Simulation summary

At the HISS level, O vacancy in low-density a-InGaZnO4 (density 5.24 g/cm³) (realization no. 1 of the 168-atom cell) (remark: a learned potential made the glass; not checked against measurements) shows a +2/0 transition level depth below the conduction band edge, from the global-minimum site of each charge state of 0.55 eV.